Simulation summary

Si(100)-(2×1):H with H–Si–Si–H dimers, surface Si atom (bonded to H and Si, and to 2 C of the adsorbate; 2.4 Å above the adsorbate-free surface's top heavy atom) beside reacted InMe3 (split into CH3In (on Si) and 2 × CH3 (on Si)), at a coverage of 0.85/nm² / r2SCAN ΔSCF on r2SCAN+rVV10 geometries (remark: its lab check passed, but had no case like this; other products may be lower) / Si 2p3/2 XPS peak position on a binding-energy scale zeroed at the adsorbate-free surface's vacuum level and calibrated with one measured line: 104.85 eV / Si 2p3/2 binding energy shift relative to the substrate peak: 1.00 eV / initial-state contribution to the Si 2p3/2 core-level shift relative to the substrate peak: -0.10 eV / screening component of the substrate-referenced silicon 2p3/2 binding-energy shift: 1.10 eV